{"compound": "gas-phase ligand exchange Mo((CH3)3CN)2(N(CH3)2)2 + SiH(CH3)3 → MoH((CH3)3CN)2(N(CH3)2) + Si(CH3)3(N(CH3)2)", "method": "transition-state theory with Eckart tunneling on r2SCAN-D4//ωB97X-D3(BJ)", "remark": "not checked against measurements", "log10 k at 100 °C (high-pressure limit, k in cm³ molecule⁻¹ s⁻¹)": -27.2, "log10 k at 200 °C (high-pressure limit, k in cm³ molecule⁻¹ s⁻¹)": -25.1, "log10 k at 300 °C (high-pressure limit, k in cm³ molecule⁻¹ s⁻¹)": -23.7, "log10 k at 400 °C (high-pressure limit, k in cm³ molecule⁻¹ s⁻¹)": -22.7}
{"compound": "protolytic elimination of CH4 from In(CH3O)(CH3)2 + CH3OH to form In(CH3O)2(CH3) in the gas phase", "method": "transition-state theory with Eckart tunneling on CCSD(T)//ωB97X-D3(BJ)", "remark": "the same calculation in ωB97M-V missed its lab check on rates; its basis overbinds saddles with such heavy atoms, so the barrier is probably too low", "log10 k at 100 °C (high-pressure limit, k in cm³ molecule⁻¹ s⁻¹)": -21.3, "log10 k at 200 °C (high-pressure limit, k in cm³ molecule⁻¹ s⁻¹)": -20.0, "log10 k at 300 °C (high-pressure limit, k in cm³ molecule⁻¹ s⁻¹)": -19.0, "log10 k at 400 °C (high-pressure limit, k in cm³ molecule⁻¹ s⁻¹)": -18.3}
{"compound": "gas-phase abstraction Ir(Me-amd)(CO)2 + H → Ir(CH3NC(CH3)NCH2)(CO)2 + H2", "system": "Me-amd: N,N'-dimethylacetamidinate", "method": "transition-state theory with Eckart tunneling on r2SCAN-D4//ωB97X-D3(BJ)", "remark": "not checked against measurements", "log10 k at 100 °C (high-pressure limit, k in cm³ molecule⁻¹ s⁻¹)": -9.0, "log10 k at 200 °C (high-pressure limit, k in cm³ molecule⁻¹ s⁻¹)": -9.2, "log10 k at 300 °C (high-pressure limit, k in cm³ molecule⁻¹ s⁻¹)": -9.4, "log10 k at 400 °C (high-pressure limit, k in cm³ molecule⁻¹ s⁻¹)": -9.5}
{"compound": "insertion Ti(CH3)Cl3(g) + SiF2(g) → Ti(SiClF2)(CH3)Cl2(g)", "method": "transition-state theory with Eckart tunneling on CCSD(T)//ωB97X-D3(BJ)", "remark": "the same calculation in ωB97M-V missed its lab check on rates; overstated, as the saddle lies below the reactants; may be far slower at low pressure; its basis overbinds saddles with such heavy atoms, so the barrier is probably too low", "log10 k at 100 °C (high-pressure limit, k in cm³ molecule⁻¹ s⁻¹)": -15.1, "log10 k at 200 °C (high-pressure limit, k in cm³ molecule⁻¹ s⁻¹)": -15.0, "log10 k at 300 °C (high-pressure limit, k in cm³ molecule⁻¹ s⁻¹)": -15.0, "log10 k at 400 °C (high-pressure limit, k in cm³ molecule⁻¹ s⁻¹)": -14.9}
{"compound": "gas-phase protolysis Ti(N(CH3)2)3Cp + CH3OH → Ti(N(CH3)2)2(CH3O)Cp + HN(CH3)2", "method": "transition-state theory with Eckart tunneling on r2SCAN-D4//ωB97X-D3(BJ)", "remark": "the same calculation in ωB97M-V missed its lab check on rates", "log10 k at 100 °C (high-pressure limit, k in cm³ molecule⁻¹ s⁻¹)": -17.8, "log10 k at 200 °C (high-pressure limit, k in cm³ molecule⁻¹ s⁻¹)": -17.4, "log10 k at 300 °C (high-pressure limit, k in cm³ molecule⁻¹ s⁻¹)": -17.1, "log10 k at 400 °C (high-pressure limit, k in cm³ molecule⁻¹ s⁻¹)": -16.9}
{"compound": "bimolecular gas-phase O-transfer step from RhH(PF3)3 + N2O to RhH(O)(PF3)3 + N2", "method": "transition-state theory with Eckart tunneling on ωB97M-V//ωB97X-D3(BJ)", "remark": "this method missed its lab check on rates; needs a change of spin, so may be far slower; a far lower saddle may exist", "log10 of the singlet-channel high-pressure limiting rate coefficient in cm³ molecule⁻¹ s⁻¹ at 100 °C": -37.2, "log10 of the singlet-channel high-pressure limiting rate coefficient in cm³ molecule⁻¹ s⁻¹ at 200 °C": -32.1, "log10 of the singlet-channel high-pressure limiting rate coefficient in cm³ molecule⁻¹ s⁻¹ at 300 °C": -28.7, "log10 of the singlet-channel high-pressure limiting rate coefficient in cm³ molecule⁻¹ s⁻¹ at 400 °C": -26.3}
{"compound": "protolytic elimination of HCl from Sn(CH3O)3Cl + CH3OH to form Sn(CH3O)4 in the gas phase", "method": "transition-state theory with Eckart tunneling on PW6B95-D3(BJ)//ωB97X-D3(BJ)", "remark": "the same calculation in ωB97M-V missed its lab check on rates", "log10 k at 100 °C (high-pressure limit, k in cm³ molecule⁻¹ s⁻¹)": -21.0, "log10 k at 200 °C (high-pressure limit, k in cm³ molecule⁻¹ s⁻¹)": -19.6, "log10 k at 300 °C (high-pressure limit, k in cm³ molecule⁻¹ s⁻¹)": -18.7, "log10 k at 400 °C (high-pressure limit, k in cm³ molecule⁻¹ s⁻¹)": -18.0}
{"compound": "protolytic elimination of HF from Ru(NH2)F4 + NH3 to form Ru(NH2)2F3 in the gas phase", "method": "transition-state theory with Eckart tunneling on ωB97M-V//ωB97X-D3(BJ)", "remark": "this method missed its lab check on rates; overstated, as the saddle lies below the reactants", "log10 k at 100 °C (high-pressure limit, k in cm³ molecule⁻¹ s⁻¹)": -9.5, "log10 k at 200 °C (high-pressure limit, k in cm³ molecule⁻¹ s⁻¹)": -10.2, "log10 k at 300 °C (high-pressure limit, k in cm³ molecule⁻¹ s⁻¹)": -10.7, "log10 k at 400 °C (high-pressure limit, k in cm³ molecule⁻¹ s⁻¹)": -11.1}
{"compound": "exchange reaction SiBr2(CH3)2(g) + Al(CH3)3(g) → SiBr(CH3)3(g) + Al(CH3)2Br(g)", "method": "transition-state theory with Eckart tunneling on PBE0-D3(BJ)//ωB97X-D3(BJ)", "remark": "not checked against measurements", "log10 k at 100 °C (high-pressure limit, k in cm³ molecule⁻¹ s⁻¹)": -27.4, "log10 k at 200 °C (high-pressure limit, k in cm³ molecule⁻¹ s⁻¹)": -24.9, "log10 k at 300 °C (high-pressure limit, k in cm³ molecule⁻¹ s⁻¹)": -23.3, "log10 k at 400 °C (high-pressure limit, k in cm³ molecule⁻¹ s⁻¹)": -22.1}
{"compound": "gas-phase protolysis Sc(MeCp)3 + HCOOH → Sc(HCOO)(MeCp)2 + MeCpH", "system": "MeCpH: 1-methylcyclopentadiene", "method": "transition-state theory with Eckart tunneling on r2SCAN-D4//ωB97X-D3(BJ)", "remark": "the same calculation in ωB97M-V missed its lab check on rates; overstated, as the saddle lies below the reactants", "log10 k at 100 °C (high-pressure limit, k in cm³ molecule⁻¹ s⁻¹)": -9.5, "log10 k at 200 °C (high-pressure limit, k in cm³ molecule⁻¹ s⁻¹)": -9.4, "log10 k at 300 °C (high-pressure limit, k in cm³ molecule⁻¹ s⁻¹)": -9.7, "log10 k at 400 °C (high-pressure limit, k in cm³ molecule⁻¹ s⁻¹)": -10.2}
{"compound": "gas-phase ligand exchange Cu(dmap)2 + Zn(C2H5)2 → Cu(C2H5)(dmap) + Zn(C2H5)(dmap)", "system": "dmap: 1-dimethylamino-2-propoxide", "method": "transition-state theory with Eckart tunneling on PBE0-D3(BJ)//ωB97X-D3(BJ)", "remark": "not checked against measurements; overstated, as the saddle lies below the reactants", "log10 k at 100 °C (high-pressure limit, k in cm³ molecule⁻¹ s⁻¹)": -15.0, "log10 k at 200 °C (high-pressure limit, k in cm³ molecule⁻¹ s⁻¹)": -15.0, "log10 k at 300 °C (high-pressure limit, k in cm³ molecule⁻¹ s⁻¹)": -15.2, "log10 k at 400 °C (high-pressure limit, k in cm³ molecule⁻¹ s⁻¹)": -15.4}
{"compound": "the gas-phase protolysis RuOF4 + HCOOH → RuO(HCOO)F3 + HF", "method": "transition-state theory with Eckart tunneling on CCSD(T)//ωB97X-D3(BJ) (ωB97X-V for some structures)", "remark": "the same calculation in ωB97M-V missed its lab check on rates; overstated, as the saddle lies below the reactants; its basis overbinds saddles with such heavy atoms, so the barrier is probably too low", "log10 k at 100 °C (high-pressure limit, k in cm³ molecule⁻¹ s⁻¹)": -10.9, "log10 k at 200 °C (high-pressure limit, k in cm³ molecule⁻¹ s⁻¹)": -11.6, "log10 k at 300 °C (high-pressure limit, k in cm³ molecule⁻¹ s⁻¹)": -12.0, "log10 k at 400 °C (high-pressure limit, k in cm³ molecule⁻¹ s⁻¹)": -12.3}
{"compound": "gas-phase protolysis TaH3Cp2 + CH3CH2OH → TaH3(CH3CH2O)Cp + CpH", "method": "transition-state theory with Eckart tunneling on PW6B95-D3(BJ)//ωB97X-D3(BJ)", "remark": "the same calculation in ωB97M-V missed its lab check on rates; part of the path wasn't followed, so the barrier may be higher", "log10 k at 100 °C (high-pressure limit, k in cm³ molecule⁻¹ s⁻¹)": -33.7, "log10 k at 200 °C (high-pressure limit, k in cm³ molecule⁻¹ s⁻¹)": -29.7, "log10 k at 300 °C (high-pressure limit, k in cm³ molecule⁻¹ s⁻¹)": -27.0, "log10 k at 400 °C (high-pressure limit, k in cm³ molecule⁻¹ s⁻¹)": -25.1}
{"compound": "the gas-phase oxidative addition Rh(C2H4)2(acac) + HF → RhH(C2H4)2(acac)F", "system": "acac: acetylacetonate", "method": "transition-state theory with Eckart tunneling on r2SCAN-D4//ωB97X-D3(BJ)", "remark": "the same calculation in ωB97M-V missed its lab check on rates; may be far slower at low pressure", "log10 k at 100 °C (high-pressure limit, k in cm³ molecule⁻¹ s⁻¹)": -29.2, "log10 k at 200 °C (high-pressure limit, k in cm³ molecule⁻¹ s⁻¹)": -25.8, "log10 k at 300 °C (high-pressure limit, k in cm³ molecule⁻¹ s⁻¹)": -23.5, "log10 k at 400 °C (high-pressure limit, k in cm³ molecule⁻¹ s⁻¹)": -21.8}
{"compound": "exchange reaction W(CH3)6(g) + SiH2Cl2(g) → W(CH3)5Cl(g) + SiH2ClCH3(g)", "method": "transition-state theory with Eckart tunneling on r2SCAN-D4//ωB97X-D3(BJ)", "remark": "not checked against measurements", "log10 k at 100 °C (high-pressure limit, k in cm³ molecule⁻¹ s⁻¹)": -35.6, "log10 k at 200 °C (high-pressure limit, k in cm³ molecule⁻¹ s⁻¹)": -31.5, "log10 k at 300 °C (high-pressure limit, k in cm³ molecule⁻¹ s⁻¹)": -28.9, "log10 k at 400 °C (high-pressure limit, k in cm³ molecule⁻¹ s⁻¹)": -26.9}
{"compound": "gas-phase reaction Mo(N(CH3)2)4 + cyclo[NHSiH2NHSiH2] → Mo(cyclo[NSiH2NHSiH2])(N(CH3)2)3 + HN(CH3)2", "system": "second reactant: a molecular model of a silazane ring of two Si; surface modeled: silicon nitride", "method": "transition-state theory with Eckart tunneling on r2SCAN-D4//ωB97X-D3(BJ)", "remark": "not checked against measurements; a structure keeps a stray imaginary mode", "log10 k at 100 °C (high-pressure limit, k in cm³ molecule⁻¹ s⁻¹)": -22.0, "log10 k at 200 °C (high-pressure limit, k in cm³ molecule⁻¹ s⁻¹)": -20.7, "log10 k at 300 °C (high-pressure limit, k in cm³ molecule⁻¹ s⁻¹)": -19.8, "log10 k at 400 °C (high-pressure limit, k in cm³ molecule⁻¹ s⁻¹)": -19.1}